Simulation summary

Task: estimate the r²SCAN+D3(BJ) result for Cd₃Hg₂Se₂Te₃ (R3m) (remark: doubtful: the gap is so narrow that the bands may be crossed or inverted).
Answer: calculated energy band gap 0.10 eV

Task: estimate the PBEsol result for NaLiBe₂P₂ (P3̄m1).
Answer: formation energy -0.50 eV per atom

Q: What does SCAN+rVV10 give for Rh2In3 (P-3m1)?
A: The mean density of states in a window of roughly ±0.2 eV centred on EF is 0.604 states/eV per atom.

Task: estimate the HSE06 result for Au₄Al₃ (I4/mmm) (+5.4% shear strain between [110] and [001]).
Answer: mean density of states in a window of roughly ±0.2 eV centred on EF 0.105 states/eV per atom, E_strain 7.998 meV/atom and shearing stress (τ) 3.073 GPa

Task: estimate the PBEsol result for Rh₂FeAl (P4/mmm).
Answer: formation energy -0.54 eV per atom

Task: estimate the vdW-DF2 result for NbAl (Fd-3m) (on the lattice of WAl).
Answer: mean density of states in a window of roughly ±0.2 eV centred on EF 0.774 states/eV per atom and average vF 3.922 10⁵ m/s

Task: estimate the r²SCAN result for CuAlSTe (I212121).
Answer: Debye temperature from elastic wave velocities 303.1 K

Task: estimate the rev-vdW-DF2 result for In₂SeS (R3m).
Answer: formation energy -0.55 eV per atom

Task: estimate the PBEsol result for ZnCd₃O₄ (P4̄3m).
Answer: direction-averaged lattice contribution to the thermal conductivity at 300 K 10.39 W m⁻¹ K⁻¹ and mean phonon thermal conductivity κph at 300 K, excluding phonon-isotope scattering 10.75 W m⁻¹ K⁻¹

Task: estimate the r²SCAN result for Ca₃Zn₂Ga (P4/mmm) (-1% biaxial strain in the (100) plane).
Answer: atomic volume 24.1 Å³/atom

Task: estimate the HSE06 result for In₂Al₂PSb₃ (P4̄m2).
Answer: electron effective mass m* 0.09 m₀

Q: What does RPA@r²SCAN give for TeS (P6₃mc) (remark: doubtful: it includes the strain energy of another functional's geometry)?
A: The formation energy is 0.51 eV per atom.

Q: What does optB86b-vdW give for NbMoSeTe₃ (P3m1) (+3% biaxial strain in the (0001) plane, other dimensions held)?
A: The mean density of states in a window of roughly ±0.2 eV centred on EF is 0.632 states/eV per atom.

Q: What does rVV10 give for Sb₄Se₃ (R3̄m) (-1% uniaxial strain along [1-100])?
A: The calculated energy band gap is 0.00 eV.

Task: estimate the r²SCAN result for BaCuAs (P6̄m2).
Answer: calculated energy band gap 0.21 eV

Task: estimate the DD-RSH-CAM result for SrSn₃S₄ (R3̄m).
Answer: calculated min. direct gap 0.492 eV